DFT (r2SCAN) run on BaAgAl2 (space group No. 12) finished: unit-cell edge length a = 7.758 Å, lattice constant b = 4.480 Å, lattice constant c = 6.747 Å, mass per unit volume = 4.588 g/cm³, ⟨dNN⟩ = 2.892 Å, mean Ag–neighbor distance (6 nearest neighbors) = 2.653 Å
DFT (r2SCAN) run on BaIrGa2 (space group No. 194), lead-on-gallium substitution, substitution level 1/16 finished: unit-cell edge length a = 4.324 Å, lattice constant c = 11.86 Å, mean distance between the dopant and its 6 nearest neighbours = 2.905 Å, change in average atomic volume = 1.261 %
DFT (r2SCAN) run on Sr2Ir3AgSn4 (space group P-4m2) finished: unit-cell edge length a = 4.612 Å, lattice constant c = 10.80 Å
DFT (r2SCAN) run on Ba3Zn4Ga2 (space group No. 12) (remark: doubtful: the k-mesh, or the interpolation on it, may be too coarse) finished: unit-cell edge length a = 12.66 Å, lattice constant b = 4.411 Å, lattice constant c = 9.260 Å, β angle of the conventional unit cell = 94.06 deg